Computed values

At the TM level, Ge1 Zr1 (space group Cmcm) shows a DOS near EF (about ±0.2 eV) of 0.303 states/eV per atom and a mean carrier speed at the Fermi energy of 4.534 10⁵ m/s.
According to DFT-r2SCAN, FeAlO4 (space group P21/c) (remark: not the ground state) has a volume per atom of 8.9 Å^3/atom.
At the DFT (LDA) level, Hf5ZrRh4Cu2 (space group I4/mmm) shows a DOS near EF (about ±0.4 eV) of 0.797 states/eV per atom.
According to DFT-HSE06, MgSeO4 (space group I-4) (+1.5% biaxial strain in the (001) plane) has a calculated minimum vertical band gap of 6.287 eV.
At the r2SCAN+D3(BJ) level, Ag2 Be1 O4 Ti1 (space group I-42m) shows a volume per atom of 11.9 Å^3/atom.
According to PET-MAD-S 1.6 (machine-learned potential), wurtzite CdS (space group P63mc) has a lowest ω_opt(Γ) (< 0 if imaginary) of 40.39 1/cm.
At the MS-B86bl level, Ge1 Sn5 V6 (space group P3m1) (remark: doubtful: the run may have ended in a false, metastable or unconverged electronic or spin state) shows a DOS near EF (about ±0.4 eV) of 0.806 states/eV per atom, a spin polarization ratio near the Fermi energy of 8.54 % and a largest atomic spin magnetic moment of 2.001 μB.
At the PBEsol+D3(BJ) level, NaBeAs (space group P-6m2) shows a heat of formation of -0.34 eV atom⁻¹.